Simulation summary

TiTl$_{2}$NaBr$_{6}$ (P$\bar{1}$, no. 2) was studied in r²SCAN+U+rVV10, where its electron effective mass m$_{n}$* (density of states) equals 2.6 m₀, its CB effective density of states at 300 K equals 1.1e+20 cm⁻³, its energy offset of the next same-spin conduction band equals 0.01 eV, its separation between the spin-up and spin-down conduction band minima equals 0.64 eV, its m$_{h}$* equals 3.5 m₀ and its effective hole mass for density of states calculations equals 3.7 m₀. Within DFT-r2SCAN, Pt$_{2}$Si$_{3}$ (P6$_{3}$/mmc, no. 194) is found to have a Drude plasma energy ħΩ_p of 6.00 eV, a root mean square (RMS) electron velocity on the Fermi surface of 9.49 ×10⁵ m/s, a ρ$_{0}$ × λ of 13.5 ×10⁻¹⁶ Ω m², a smallest principal plasma frequency of 4.81 eV, a plasma frequency along the direction where it is highest of 6.52 eV and a ρ$_{0λ}$ along the best axis of 11.5 ×10⁻¹⁶ Ω m².